DFT results

Ga1 Sc2 Si1 (No. 38) / DFT-r2SCAN / electric field gradient (EFG) V_zz at gallium nuclei -3.67 ×10²¹ V/m² / η of the EFG at Ga 0.91 / Ga quadrupolar coupling magnitude 15.2 MHz / highest nuclear quadrupole resonance frequency of gallium 8.57 MHz / electric field gradient (EFG) V_zz at silicon nuclei -1.57 ×10²¹ V/m² / η of the EFG at Si 0.35